We ran r²SCAN on HSE06 geometries on the Hg<sub>Hf</sub> defect in monoclinic hafnium oxide (charge -1, spin 1/2, about C1 symmetry, nucleus: Hf with 7 O at 2.01 to 2.32 Å, 4.65 Å from the atom with the most spin) and found that its site spin magnetisation (Voronoi-cell integration) is 0.002 electrons.